Calculated properties

When Lu4FeCo3C4 (space group P-4m2) is calculated with PBEsol, the magnetic moment is 0.00 μ_B/atom.

When CTa3Ti (space group Pmn21, No. 31) is calculated with r2SCAN, the magnetic moment is 0.00 μ_B/atom.

We ran r2SCAN on BaMn3Se4 (space group I-42m) and found that its magnetic moment is 0.00 μ_B/atom.

We ran r2SCAN on BaCo4N2 (space group I-4m2, No. 119) and found that its magnetic moment is 0.00 μ_B/atom.

We ran r2SCAN+rVV10 on indium(III) antimonide-IV (space group Cmcm, No. 63) and found that its magnetic moment is 0.00 μ_B/atom.

We ran PBEsol on Fe3Mn4S7 (space group Pmmn, No. 59) (remark: the magnetic order is undecided) and found that its magnetic moment is 0.00 μ_B/atom.

When Ca3Ru (space group Cmcm, No. 63) is calculated with r2SCAN, the magnetic moment is 0.00 μ_B/atom.

We ran r2SCAN+rVV10 on Sb5Sn3Ti (space group P4/m, No. 83) (remark: the magnetic order is undecided) and found that its magnetic moment is 0.02 μ_B/atom.

We ran rev-vdW-DF2 on Br2F9Nb3O2 (space group P-1, No. 2) and found that its magnetic moment is 0.00 μ_B/atom.

We ran r2SCAN+rVV10 on sudburyite (PdSb) (space group P63/mmc) and found that its magnetic moment is 0.00 μ_B/atom.

We ran r2SCAN+rVV10 on Co2Se5Y2 (space group Immm, No. 71) and found that its magnetic moment is 0.00 μ_B/atom.

When CoFeIn2O6 (space group P3m1, No. 156) is calculated with r2SCAN+U (remark: the magnetic order is undecided), the magnetic moment is 0.00 μ_B/atom.

When SrIn2ZrN4 (space group I-42m) is calculated with r2SCAN, the magnetic moment is 0.00 μ_B/atom.

We ran HSE06 on Ba2O4Re (space group I4/mmm, No. 139) and found that its magnetic moment is 0.00 μ_B/atom.

We ran r2SCAN on Cr2HoSi2 (space group I4/mmm, No. 139) (remark: 4f moments left out) and found that its magnetic moment is 0.00 μ_B/atom.

We ran r2SCAN+rVV10 on Cu2P2Pt (space group I4/mcm, No. 140) and found that its magnetic moment is 0.00 μ_B/atom.

When N5SiW3 (space group P312, No. 149) is calculated with r2SCAN, the magnetic moment is 0.00 μ_B/atom.

We ran r2SCAN on AlLa2O4 (space group I4/mmm, No. 139) and found that its magnetic moment is 0.00 μ_B/atom.

When Bi2O6Zn (space group P42/mnm, No. 136) is calculated with r2SCAN, the magnetic moment is 0.00 μ_B/atom.

When Ba2Sc2Se5 (space group C2/c, No. 15) is calculated with r2SCAN, the magnetic moment is 0.00 μ_B/atom.

We ran r2SCAN on BaHfTe2 (space group R-3, No. 148) and found that its magnetic moment is 0.08 μ_B/atom.

When Ba2S5ZnZr (space group I4/mmm, No. 139) is calculated with r2SCAN, the magnetic moment is 0.00 μ_B/atom.

When CuLa3O5 (space group P3m1, No. 156) is calculated with r2SCAN (remark: the magnetic order is undecided), the magnetic moment is 0.00 μ_B/atom.

When LiMnOs3 (space group P2/c, No. 13) is calculated with r2SCAN, the magnetic moment is 0.00 μ_B/atom.

We ran r2SCAN on Zr6Si (space group Pbcm) and found that its magnetic moment is 0.00 μ_B/atom.

We ran r2SCAN on Ge5Nb3 (space group I4/mcm, No. 140) and found that its magnetic moment is 0.00 μ_B/atom.

We ran r2SCAN on Al3F7O (space group Pmn21, No. 31) and found that its magnetic moment is 0.00 μ_B/atom.

When CaMgFeTe3 (space group Cc) is calculated with r2SCAN, the magnetic moment is 0.00 μ_B/atom.

We ran r2SCAN on NbVO5 (space group Pnma) and found that its magnetic moment is 0.00 μ_B/atom.

We ran r2SCAN+U on CaFe4O12V2 (space group R3m, No. 160) and found that its magnetic moment is 0.00 μ_B/atom.

When BiCGaO5 (space group P21/c, No. 14) is calculated with r2SCAN+rVV10, the magnetic moment is 0.00 μ_B/atom.

We ran r2SCAN+rVV10 on Bi4Se5 (space group P-3m1, No. 164) and found that its magnetic moment is 0.00 μ_B/atom.